Relaxed structures from a DFT study of the reaction N-Si(SiCl3)Cl2* + N2H4 → N-Si(SiCl3)Cl(NHNH2)* + HCl (co-reactant's ligand exchange; following N-H* + Si2Cl6 → N-Si(SiCl3)Cl2* + HCl; the grafted Si is bonded to one NH of the surface; SiCl3 = trichlorosilyl) on β-Si3N4(0001) with 6.0 NH2 and 6.0 NH per nm²

They can include metastable forms and reference structures, such as a clean host or a free molecule. Learned potentials proposed many of the starting structures, and made any amorphous part.

A slab (Cl5H48N71Si47), relaxed in r2SCAN+rVV10 with the first 60 atoms held:
171
Lattice="13.1581 0 0 -6.5791 11.3953 0 0 0 27.5" pbc="T T F"
H 10.907 0.976 6
H 6.859 1.361 6
H 1.971 1.461 6
H 4.328 4.775 6
H 0.28 5.159 6
H 8.55 5.26 6
H -2.251 8.573 6
H 6.859 8.958 6
H 1.971 9.058 6
H 4.546 1.866 6.36
H -0.657 2.727 6.36
H 9.269 3.005 6.359
H -2.033 5.664 6.36
H 5.922 6.525 6.36
H 2.689 6.803 6.359
H 4.546 9.463 6.36
H -0.657 10.323 6.36
H -3.89 10.602 6.359
N 8.772 0 7.197
Si 10.487 0.212 7.197
Si 7.731 1.379 7.197
Si 1.52 2.207 7.197
N -0.203 2.392 7.197
N 4.609 2.426 7.197
N 8.752 2.779 7.197
N 2.193 3.798 7.197
Si 3.908 4.011 7.197
Si 1.152 5.177 7.197
Si 8.099 6.006 7.197
N -1.97 6.225 7.197
N 6.376 6.191 7.197
N 2.173 6.577 7.197
N -4.386 7.597 7.197
Si -2.672 7.809 7.197
Si 7.731 8.975 7.197
Si 1.52 9.804 7.197
N -0.203 9.989 7.197
N 4.609 10.023 7.197
N -4.406 10.375 7.197
N 4.386 0 8.649
N 10.985 1.02 8.649
N 1.97 1.372 8.649
N 6.783 1.406 8.649
Si 5.059 1.591 8.649
Si -1.152 2.42 8.649
Si 9.251 3.586 8.649
N -2.193 3.799 8.649
N 4.406 4.818 8.649
N 0.203 5.205 8.649
N 8.549 5.171 8.649
Si -1.52 5.389 8.649
Si 5.427 6.218 8.649
Si 2.672 7.384 8.649
N 4.386 7.597 8.649
N -2.173 8.617 8.649
N 1.97 8.969 8.649
N 6.782 9.003 8.649
Si 5.059 9.188 8.649
Si -1.152 10.017 8.649
Si -3.908 11.183 8.649
Si 10.491 0.199 10.096
Si 7.737 1.384 10.1
Si 1.506 2.21 10.102
N -0.22 2.392 10.095
N 4.62 2.413 10.095
N 8.761 2.789 10.098
N 2.193 3.799 10.126
Si 3.914 3.998 10.102
Si 1.161 5.189 10.102
Si 8.086 6.011 10.1
N -1.961 6.213 10.095
N 6.361 6.189 10.094
N 2.182 6.593 10.097
N -4.388 7.599 10.121
Si -2.669 7.798 10.101
Si 7.737 8.988 10.102
Si 1.507 9.802 10.102
N -0.219 9.989 10.099
N 4.617 10.009 10.098
N -4.403 10.391 10.094
N 2.193 11.391 10.123
N 10.978 1.009 11.549
Si 9.25 3.611 11.549
Si -1.179 10.009 11.55
N 4.375 0.004 11.645
N 1.95 1.382 11.555
N 6.796 1.398 11.551
Si 5.077 1.586 11.558
Si -1.162 2.409 11.558
N 4.408 4.8 11.554
N 0.221 5.223 11.557
N 8.545 5.187 11.553
Si -1.498 5.389 11.555
Si 5.417 6.201 11.555
Si 2.671 7.4 11.558
N -2.182 8.604 11.554
N 1.957 8.976 11.563
N 6.796 9.014 11.557
Si 5.08 9.182 11.559
Si -3.921 11.204 11.556
N -2.189 3.803 11.652
N 4.389 7.596 11.654
N -0.156 2.418 12.938
N 4.58 2.457 12.94
N 8.721 2.744 12.923
N 6.424 6.202 12.936
N -2.002 6.262 12.935
N -0.169 10.01 12.923
N 4.572 10.058 12.942
N -4.42 10.33 12.938
Si 10.468 0.222 13.004
Si 7.717 1.372 13.025
Si 1.541 2.211 13.023
Si 3.904 4.023 13.024
Si 1.145 5.159 13.025
Si 8.118 6.014 13.015
N 2.187 6.527 12.954
Si -2.682 7.826 13.022
Si 7.72 8.961 13.026
Si 1.517 9.817 13.015
N 8.761 0.003 13.157
N 2.198 3.801 13.173
N -4.385 7.599 13.165
H 4.192 1.832 13.646
H -0.491 3.082 13.634
H 2.987 6.401 13.58
H 6.083 6.878 13.619
H -3.681 10.327 13.638
H -2.329 5.628 13.658
H 4.254 9.432 13.677
H 9.146 3.097 13.769
H -0.664 10.263 13.768
H 1.886 7.948 14.279
N 2.102 1.389 14.433
N 4.325 4.942 14.413
N 0.149 5.083 14.431
N -2.259 8.699 14.446
N 6.742 8.86 14.434
N 1.952 8.958 14.449
N 10.998 0.92 14.511
N 6.91 1.494 14.547
N 8.639 5.185 14.454
H 1.775 0.451 14.607
H 12.01 0.962 14.571
H 6.292 2.294 14.617
H 5.282 5.199 14.591
H -0.468 5.863 14.609
H 10.664 1.856 14.711
H 6.064 9.564 14.674
H 8.06 4.426 14.788
H -1.309 8.705 14.788
H 6.397 0.691 14.895
H 8.831 5.812 15.225
H -2.881 8.556 15.23
H 2.1 1.943 15.278
H 3.799 4.795 15.261
H 0.655 4.853 15.277
H 7.168 8.47 15.261
H 9.906 0.062 15.685
H 8.303 0.423 15.748
Si 1.996 9.394 16.087
N 2.436 11.221 16.195
Cl -0.13 10.205 16.572
Cl 4.108 9.029 16.71
Cl -0.546 6.912 17.309
Cl 2.549 5.949 17.368
N 9.165 0.339 17.549
Si 1.37 7.643 17.535
H 8.276 0.149 18.011
H 3.28 11.132 17.988
Cl 1.544 8.317 19.465

A slab (Cl5H48N71Si47), relaxed in r2SCAN+rVV10 with the first 60 atoms held:
171
Lattice="13.1581 0 0 -6.5791 11.3953 0 0 0 27.5" pbc="T T F"
H 10.907 0.976 6
H 6.859 1.361 6
H 1.971 1.461 6
H 4.328 4.775 6
H 0.28 5.159 6
H 8.55 5.26 6
H -2.251 8.573 6
H 6.859 8.958 6
H 1.971 9.058 6
H 4.546 1.866 6.36
H -0.657 2.727 6.36
H 9.269 3.005 6.359
H -2.033 5.664 6.36
H 5.922 6.525 6.36
H 2.689 6.803 6.359
H 4.546 9.463 6.36
H -0.657 10.323 6.36
H -3.89 10.602 6.359
N 8.772 0 7.197
Si 10.487 0.212 7.197
Si 7.731 1.379 7.197
Si 1.52 2.207 7.197
N -0.203 2.392 7.197
N 4.609 2.426 7.197
N 8.752 2.779 7.197
N 2.193 3.798 7.197
Si 3.908 4.011 7.197
Si 1.152 5.177 7.197
Si 8.099 6.006 7.197
N -1.97 6.225 7.197
N 6.376 6.191 7.197
N 2.173 6.577 7.197
N -4.386 7.597 7.197
Si -2.672 7.809 7.197
Si 7.731 8.975 7.197
Si 1.52 9.804 7.197
N -0.203 9.989 7.197
N 4.609 10.023 7.197
N -4.406 10.375 7.197
N 4.386 0 8.649
N 10.985 1.02 8.649
N 1.97 1.372 8.649
N 6.783 1.406 8.649
Si 5.059 1.591 8.649
Si -1.152 2.42 8.649
Si 9.251 3.586 8.649
N -2.193 3.799 8.649
N 4.406 4.818 8.649
N 0.203 5.205 8.649
N 8.549 5.171 8.649
Si -1.52 5.389 8.649
Si 5.427 6.218 8.649
Si 2.672 7.384 8.649
N 4.386 7.597 8.649
N -2.173 8.617 8.649
N 1.97 8.969 8.649
N 6.782 9.003 8.649
Si 5.059 9.188 8.649
Si -1.152 10.017 8.649
Si -3.908 11.183 8.649
Si 10.49 0.199 10.095
Si 7.736 1.384 10.102
Si 1.506 2.21 10.101
N -0.22 2.391 10.094
N 4.62 2.413 10.095
N 8.761 2.788 10.098
N 2.193 3.799 10.125
Si 3.914 3.997 10.101
Si 1.161 5.19 10.102
Si 8.086 6.011 10.099
N -1.961 6.214 10.094
N 6.36 6.189 10.094
N 2.182 6.594 10.097
N -4.389 7.6 10.121
Si -2.669 7.799 10.101
Si 7.737 8.989 10.102
Si 1.506 9.802 10.104
N -0.22 9.988 10.099
N 4.617 10.009 10.098
N -4.403 10.391 10.094
N 2.193 11.391 10.124
N 10.978 1.009 11.546
Si 9.252 3.611 11.546
N 4.375 0.003 11.645
N 1.949 1.381 11.555
N 6.796 1.399 11.554
Si 5.078 1.585 11.557
Si -1.162 2.41 11.556
N -2.188 3.804 11.648
N 4.408 4.8 11.553
N 0.222 5.225 11.557
N 8.545 5.187 11.552
Si -1.497 5.391 11.554
Si 5.415 6.202 11.555
Si 2.67 7.401 11.56
N -2.182 8.603 11.553
N 1.954 8.976 11.567
N 6.795 9.015 11.557
Si 5.078 9.184 11.56
Si -1.179 10.009 11.551
Si -3.921 11.203 11.556
N 4.388 7.597 11.655
N -0.156 2.42 12.937
N 4.577 2.455 12.94
N 8.729 2.743 12.919
N 6.422 6.202 12.936
N -2.004 6.262 12.934
N -0.171 10.011 12.925
N 4.569 10.059 12.943
N -4.42 10.329 12.938
Si 10.463 0.224 12.999
Si 7.718 1.378 13.032
Si 1.541 2.211 13.022
Si 3.903 4.022 13.022
Si 1.145 5.16 13.024
Si 8.116 6.013 13.014
N 2.189 6.526 12.955
Si -2.684 7.826 13.021
Si 7.719 8.96 13.026
Si 1.514 9.816 13.022
N 8.758 0.005 13.164
N 2.198 3.8 13.172
N -4.387 7.597 13.164
H 4.185 1.83 13.643
H -0.486 3.094 13.627
H 2.99 6.395 13.58
H 6.083 6.88 13.618
H -3.679 10.32 13.635
H -2.326 5.627 13.659
H 4.236 9.433 13.672
H 9.11 3.132 13.77
H -0.659 10.3 13.764
H 1.921 7.948 14.272
N 2.102 1.389 14.432
N 4.323 4.939 14.413
N 0.145 5.081 14.428
N -2.269 8.702 14.443
N 6.739 8.859 14.432
N 10.999 0.941 14.499
H 12.012 0.987 14.543
N 6.912 1.52 14.55
N 8.627 5.178 14.456
N 1.964 8.957 14.451
H 1.78 0.45 14.608
H 10.67 1.889 14.65
H 6.25 2.287 14.591
H 5.278 5.202 14.593
H -0.467 5.865 14.604
H 6.051 9.556 14.666
H 8.02 4.441 14.792
H -1.316 8.737 14.776
H 6.453 0.704 14.942
H 8.826 5.808 15.222
H -2.88 8.546 15.232
H 2.106 1.944 15.277
H 3.799 4.782 15.26
H 0.657 4.862 15.273
H 7.161 8.472 15.263
H 9.912 0 15.616
H 8.314 0.376 15.874
Si 1.964 9.364 16.101
N 2.497 11.173 16.217
Cl -0.118 10.191 16.493
Cl 4.093 8.916 16.692
Cl 2.462 5.879 17.318
Cl -0.61 6.915 17.284
Si 1.324 7.599 17.532
N 9.314 0.166 17.596
H 9.637 1.129 17.57
H 3.525 10.992 17.895
Cl 1.511 8.21 19.472

A slab (Cl5H48N71Si47), relaxed in r2SCAN+rVV10 with the first 60 atoms held:
171
Lattice="13.1581 0 0 -6.5791 11.3953 0 0 0 27.5" pbc="T T F"
H 10.907 0.976 6
H 6.859 1.361 6
H 1.971 1.461 6
H 4.328 4.775 6
H 0.28 5.159 6
H 8.55 5.26 6
H -2.251 8.573 6
H 6.859 8.958 6
H 1.971 9.058 6
H 4.546 1.866 6.36
H -0.657 2.727 6.36
H 9.268 3.005 6.359
H -2.033 5.664 6.36
H 5.922 6.525 6.36
H 2.69 6.803 6.359
H 4.546 9.463 6.36
H -0.657 10.323 6.36
H -3.89 10.602 6.359
N 8.772 0 7.197
Si 10.487 0.212 7.197
Si 7.731 1.378 7.197
Si 1.52 2.207 7.197
N -0.203 2.392 7.197
N 4.609 2.426 7.197
N 8.752 2.779 7.197
N 2.193 3.798 7.197
Si 3.908 4.011 7.197
Si 1.152 5.177 7.197
Si 8.099 6.006 7.197
N -1.97 6.225 7.197
N 6.376 6.19 7.197
N 2.173 6.577 7.197
N -4.386 7.597 7.197
Si -2.672 7.809 7.197
Si 7.731 8.975 7.197
Si 1.52 9.804 7.197
N -0.203 9.989 7.197
N 4.609 10.023 7.197
N -4.406 10.375 7.197
N 4.386 0 8.649
N 10.985 1.02 8.649
N 1.97 1.372 8.649
N 6.782 1.406 8.649
Si 5.059 1.591 8.649
Si -1.152 2.42 8.649
Si 9.251 3.586 8.649
N -2.193 3.798 8.649
N 4.406 4.818 8.649
N 0.203 5.205 8.649
N 8.549 5.171 8.649
Si -1.52 5.39 8.649
Si 5.427 6.218 8.649
Si 2.672 7.384 8.649
N 4.386 7.597 8.649
N -2.173 8.617 8.649
N 1.97 8.969 8.649
N 6.782 9.003 8.649
Si 5.059 9.188 8.649
Si -1.152 10.017 8.649
Si -3.908 11.183 8.649
Si 10.489 0.203 10.1
Si 7.737 1.389 10.104
Si 1.506 2.205 10.104
N -0.218 2.394 10.094
N 4.617 2.411 10.097
N 8.758 2.791 10.093
N 2.193 3.798 10.133
Si 3.914 3.996 10.1
Si 1.156 5.186 10.101
Si 8.088 6.006 10.103
N -1.964 6.214 10.093
N 6.361 6.192 10.095
N 2.185 6.586 10.089
N -4.387 7.598 10.131
Si -2.665 7.8 10.105
Si 7.739 8.987 10.101
Si 1.502 9.801 10.107
N -0.222 9.984 10.101
N 4.614 10.011 10.092
N -4.399 10.389 10.096
N 2.191 11.39 10.132
N 10.983 1.012 11.547
Si 2.674 7.399 11.537
N 1.953 1.373 11.557
N 6.796 1.414 11.555
Si 5.081 1.578 11.557
Si -1.166 2.413 11.553
Si 9.243 3.599 11.557
N -2.196 3.802 11.646
N 4.41 4.804 11.555
N 0.211 5.227 11.553
N 8.529 5.174 11.557
Si -1.512 5.39 11.557
Si 5.422 6.208 11.554
N -2.175 8.599 11.563
N 1.943 8.963 11.567
N 6.792 9.016 11.554
Si 5.076 9.196 11.554
Si -1.161 9.999 11.57
Si -3.912 11.194 11.562
N 4.39 7.602 11.662
N -2.193 11.389 11.656
N -0.155 2.425 12.929
N 4.566 2.448 12.936
N 8.745 2.723 12.932
N 6.42 6.21 12.942
N -2.028 6.255 12.936
N 2.216 6.483 12.921
N 4.565 10.079 12.925
N -4.417 10.323 12.947
Si 10.467 0.256 13.019
Si 7.712 1.365 13.035
Si 1.536 2.201 13.022
Si 3.895 4.006 13.002
Si 1.132 5.143 13.014
Si 8.12 6 13.027
Si -2.688 7.828 13.033
Si 7.715 8.958 13.018
Si 1.535 9.81 13.04
N -0.157 10.004 12.957
N 2.194 3.793 13.176
N 8.759 7.597 13.188
N 2.187 11.392 13.192
H 3.045 6.286 13.481
H 4.173 1.815 13.631
H 9.492 2.689 13.626
H -0.504 3.085 13.623
H -2.422 5.621 13.63
H 6.087 6.884 13.627
H 4.139 9.453 13.602
H -3.657 10.269 13.626
H -0.513 10.656 13.655
H 2.081 7.855 14.02
N 10.897 1.181 14.404
N 6.722 1.309 14.427
N 2.099 1.386 14.435
N 4.343 4.908 14.435
N 0.139 5.099 14.413
N 8.674 5.173 14.433
N -2.267 8.731 14.439
N 2.107 8.836 14.36
N 6.683 8.918 14.428
H 5.342 5.048 14.544
H 1.805 0.433 14.583
H 11.874 1.376 14.562
H 6.072 2.05 14.627
H 8.375 4.22 14.58
H -0.528 5.843 14.556
H -1.295 8.926 14.634
H 6.159 9.773 14.581
H 4.698 8.131 15.113
H 7.098 0.872 15.256
H 10.44 0.885 15.256
H 2.04 1.927 15.287
H 3.964 4.467 15.267
H 0.611 4.864 15.274
H 8.637 5.709 15.289
H 3.849 6.763 15.28
H -2.743 8.442 15.283
H 7.189 8.668 15.27
N 4.049 7.657 15.756
Si 2.389 8.896 16.03
Cl 0.709 10.207 16.621
N 4.895 7.288 16.881
Cl 3.804 10.231 16.859
Cl -0.577 7.049 17.292
Cl 2.206 5.377 17.37
H 4.357 6.629 17.437
H 4.976 8.134 17.441
Si 1.438 7.328 17.527
Cl 1.799 7.891 19.46

A slab (Cl4H47N71Si47), relaxed in r2SCAN+rVV10 with the first 60 atoms held:
169
Lattice="13.1581 0 0 -6.5791 11.3953 0 0 0 27.5" pbc="T T F"
H 10.907 0.976 6
H 6.859 1.361 6
H 1.971 1.461 6
H 4.328 4.775 6
H 0.28 5.159 6
H 8.55 5.26 6
H -2.251 8.573 6
H 6.859 8.958 6
H 1.971 9.058 6
H 4.546 1.866 6.36
H -0.657 2.727 6.36
H 9.269 3.005 6.359
H -2.033 5.664 6.36
H 5.922 6.525 6.36
H 2.689 6.803 6.359
H 4.546 9.463 6.36
H -0.657 10.323 6.36
H -3.89 10.602 6.359
N 8.772 0 7.197
Si 10.487 0.212 7.197
Si 7.731 1.379 7.197
Si 1.52 2.207 7.197
N -0.203 2.392 7.197
N 4.609 2.426 7.197
N 8.752 2.779 7.197
N 2.193 3.798 7.197
Si 3.908 4.011 7.197
Si 1.152 5.177 7.197
Si 8.099 6.006 7.197
N -1.97 6.225 7.197
N 6.376 6.191 7.197
N 2.173 6.577 7.197
N -4.386 7.597 7.197
Si -2.672 7.809 7.197
Si 7.731 8.975 7.197
Si 1.52 9.804 7.197
N -0.203 9.989 7.197
N 4.609 10.023 7.197
N -4.406 10.375 7.197
N 4.386 0 8.649
N 10.985 1.02 8.649
N 1.97 1.372 8.649
N 6.783 1.406 8.649
Si 5.059 1.591 8.649
Si -1.152 2.42 8.649
Si 9.251 3.586 8.649
N -2.193 3.799 8.649
N 4.406 4.818 8.649
N 0.203 5.205 8.649
N 8.549 5.171 8.649
Si -1.52 5.389 8.649
Si 5.427 6.218 8.649
Si 2.672 7.384 8.649
N 4.386 7.597 8.649
N -2.173 8.617 8.649
N 1.97 8.969 8.649
N 6.782 9.003 8.649
Si 5.059 9.188 8.649
Si -1.152 10.017 8.649
Si -3.908 11.183 8.649
Si 10.492 0.201 10.103
Si 7.737 1.392 10.106
Si 1.505 2.209 10.101
N -0.219 2.392 10.094
N 4.618 2.414 10.093
N 8.761 2.792 10.095
N 2.193 3.799 10.129
Si 3.914 3.999 10.101
Si 1.159 5.189 10.102
Si 8.087 6.006 10.102
N -1.96 6.213 10.094
N 6.361 6.19 10.093
N 2.183 6.591 10.095
N -4.386 7.597 10.129
Si -2.665 7.797 10.102
Si 7.738 8.986 10.102
Si 1.504 9.803 10.102
N -0.219 9.99 10.094
N 4.614 10.008 10.097
N -4.401 10.389 10.093
N 2.191 11.394 10.136
Si -1.173 10.011 11.548
N 4.379 0.003 11.64
N 10.991 1.001 11.557
N 1.948 1.378 11.555
N 6.795 1.427 11.566
Si 5.072 1.587 11.554
Si -1.162 2.408 11.556
Si 9.254 3.605 11.553
N -2.186 3.802 11.642
N 4.415 4.797 11.555
N 0.22 5.228 11.557
N 8.535 5.175 11.555
Si -1.501 5.39 11.557
Si 5.421 6.203 11.556
Si 2.673 7.397 11.554
N 4.389 7.595 11.65
N -2.169 8.602 11.554
N 1.941 8.967 11.565
N 6.796 9.016 11.556
Si 5.078 9.183 11.556
Si -3.92 11.201 11.555
N -0.158 2.423 12.937
N 4.55 2.44 12.94
N 8.779 2.722 12.933
N 6.429 6.217 12.935
N -2.014 6.258 12.936
N 2.201 6.512 12.948
N -0.166 10.051 12.925
N 4.558 10.052 12.935
N -4.41 10.326 12.937
Si 10.479 0.232 13.027
Si 7.731 1.379 13.029
Si 1.535 2.209 13.021
Si 3.9 4.018 13.017
Si 1.144 5.155 13.022
Si 8.124 6.008 13.021
Si -2.68 7.83 13.022
Si 7.723 8.961 13.023
Si 1.521 9.826 13.011
N 8.772 0.002 13.192
N 2.196 3.798 13.176
N -4.385 7.6 13.18
H 4.094 1.81 13.602
H 9.536 2.68 13.615
H -0.5 3.095 13.624
H -2.42 5.626 13.626
H 3.006 6.375 13.566
H 6.083 6.886 13.621
H -3.658 10.29 13.624
H -0.54 10.689 13.623
H 4.265 9.423 13.675
H 1.856 7.88 14.186
N 10.916 1.137 14.428
N 2.103 1.384 14.426
H 5.988 2.06 14.414
N 4.338 4.937 14.408
N 0.146 5.091 14.423
N 8.688 5.178 14.424
N -2.24 8.738 14.423
N 1.917 8.881 14.421
N 6.727 8.886 14.431
N 6.747 1.389 14.457
H 1.788 0.438 14.583
H 11.896 1.34 14.56
H 8.384 4.227 14.569
H 5.314 5.14 14.564
H -0.522 5.833 14.567
H -1.256 8.89 14.591
H 6.1 9.651 14.63
H 10.502 0.785 15.281
H 7.281 1.551 15.307
H 2.08 1.929 15.277
H 3.863 4.693 15.265
H 0.632 4.873 15.282
H 8.659 5.712 15.281
H -2.696 8.434 15.272
H 7.2 8.583 15.271
H 0.509 11.064 15.629
Si 2.024 9.301 16.04
N 1.075 10.668 16.375
Cl 3.965 9.72 16.718
Cl -0.603 7.089 17.228
N 7.896 0.265 17.37
Cl 2.449 5.834 17.402
Si 1.374 7.59 17.494
H 8.894 0.31 17.551
H 0.878 11.365 18.237
Cl 1.549 8.315 19.408

A slab (Cl4H47N71Si47), relaxed in r2SCAN+rVV10 with the first 60 atoms held:
169
Lattice="13.1581 0 0 -6.5791 11.3953 0 0 0 27.5" pbc="T T F"
H 10.907 0.976 6
H 6.859 1.361 6
H 1.971 1.461 6
H 4.328 4.775 6
H 0.28 5.159 6
H 8.55 5.26 6
H -2.251 8.573 6
H 6.859 8.958 6
H 1.971 9.058 6
H 4.546 1.866 6.36
H -0.657 2.727 6.36
H 9.269 3.005 6.359
H -2.033 5.664 6.36
H 5.922 6.525 6.36
H 2.689 6.803 6.359
H 4.546 9.463 6.36
H -0.657 10.323 6.36
H -3.89 10.602 6.359
N 8.772 0 7.197
Si 10.487 0.212 7.197
Si 7.731 1.379 7.197
Si 1.52 2.207 7.197
N -0.203 2.392 7.197
N 4.609 2.426 7.197
N 8.752 2.779 7.197
N 2.193 3.798 7.197
Si 3.908 4.011 7.197
Si 1.152 5.177 7.197
Si 8.099 6.006 7.197
N -1.97 6.225 7.197
N 6.376 6.191 7.197
N 2.173 6.577 7.197
N -4.386 7.597 7.197
Si -2.672 7.809 7.197
Si 7.731 8.975 7.197
Si 1.52 9.804 7.197
N -0.203 9.989 7.197
N 4.609 10.023 7.197
N -4.406 10.375 7.197
N 4.386 0 8.649
N 10.985 1.02 8.649
N 1.97 1.372 8.649
N 6.783 1.406 8.649
Si 5.059 1.591 8.649
Si -1.152 2.42 8.649
Si 9.251 3.586 8.649
N -2.193 3.799 8.649
N 4.406 4.818 8.649
N 0.203 5.205 8.649
N 8.549 5.171 8.649
Si -1.52 5.389 8.649
Si 5.427 6.218 8.649
Si 2.672 7.384 8.649
N 4.386 7.597 8.649
N -2.173 8.617 8.649
N 1.97 8.969 8.649
N 6.782 9.003 8.649
Si 5.059 9.188 8.649
Si -1.152 10.017 8.649
Si -3.908 11.183 8.649
Si 10.491 0.203 10.102
Si 7.738 1.39 10.103
Si 1.505 2.208 10.102
N -0.22 2.392 10.095
N 4.619 2.413 10.095
N 8.76 2.791 10.094
N 2.192 3.799 10.13
Si 3.913 3.998 10.1
Si 1.158 5.188 10.102
Si 8.087 6.006 10.102
N -1.962 6.212 10.094
N 6.361 6.191 10.094
N 2.182 6.591 10.095
N -4.385 7.596 10.129
Si -2.664 7.798 10.102
Si 7.74 8.986 10.1
Si 1.504 9.802 10.104
N -0.219 9.987 10.095
N 4.615 10.01 10.093
N -4.399 10.389 10.094
N 2.192 11.392 10.133
Si 5.078 9.186 11.549
N 4.384 0.002 11.647
N 10.983 1.008 11.554
N 1.952 1.378 11.556
N 6.797 1.418 11.557
Si 5.078 1.587 11.557
Si -1.164 2.41 11.557
Si 9.246 3.6 11.558
N 4.408 4.803 11.553
N 0.214 5.223 11.555
N 8.532 5.174 11.556
Si -1.507 5.388 11.557
Si 5.418 6.205 11.555
Si 2.67 7.398 11.553
N -2.171 8.602 11.555
N 1.945 8.968 11.567
N 6.796 9.012 11.553
Si -1.167 10.007 11.556
Si -3.913 11.201 11.556
N -2.194 3.8 11.65
N 4.388 7.598 11.656
N -0.156 2.417 12.937
N 4.568 2.455 12.937
N 8.75 2.722 12.937
N 6.426 6.216 12.934
N -2.019 6.257 12.936
N 2.188 6.51 12.945
N -0.161 10.025 12.937
N 4.57 10.068 12.92
N -4.409 10.325 12.937
Si 10.476 0.241 13.024
Si 7.716 1.364 13.03
Si 1.538 2.206 13.022
Si 3.899 4.022 13.016
Si 1.135 5.15 13.02
Si 8.121 6.005 13.022
Si -2.683 7.83 13.022
Si 7.726 8.96 13.015
Si 1.527 9.821 13.022
N 2.194 3.798 13.178
N 8.769 7.597 13.182
N 2.193 11.392 13.195
H 4.164 1.823 13.627
H 9.498 2.691 13.63
H -0.502 3.081 13.629
H -2.424 5.625 13.626
H 2.991 6.375 13.566
H 6.073 6.87 13.629
H -3.653 10.282 13.621
H -0.512 10.688 13.627
H 4.271 9.446 13.66
H 1.792 7.873 14.15
N 10.91 1.128 14.434
N 6.717 1.289 14.427
N 2.105 1.385 14.43
N 4.333 4.947 14.41
N 0.135 5.091 14.419
N 8.679 5.178 14.429
N -2.254 8.739 14.423
N 1.95 8.861 14.415
N 6.72 8.93 14.433
H 1.799 0.436 14.586
H 11.884 1.336 14.596
H 6.06 2.035 14.596
H 8.368 4.23 14.582
H 5.313 5.121 14.575
H -0.535 5.834 14.557
H -1.274 8.918 14.589
H 6.187 9.777 14.588
H 10.436 0.841 15.28
H 7.175 0.981 15.272
H 2.074 1.93 15.28
H 3.851 4.697 15.262
H 0.619 4.875 15.28
H 8.656 5.718 15.282
H -2.708 8.434 15.273
H 7.228 8.701 15.28
H 4.76 8.462 15.415
Si 2.493 9.054 15.989
N 4.175 8.861 16.14
Cl 2.03 10.901 16.839
Cl 2.254 5.675 17.329
Cl -0.575 7.395 17.266
N 4.936 9.114 17.318
Si 1.456 7.576 17.499
H 4.755 10.065 17.621
H 4.628 8.499 18.066
Cl 1.815 8.154 19.437
